Computed values

tetragonal Cu2AlBSe4 in I-4, No. 82, 300 K / DFT-r2SCAN / median mean free path (MFP) of heat-conducting phonons 110 nm / median vg of heat-carrying phonons 2.5 km s⁻¹ / τ_median of heat-conducting phonons 38 ps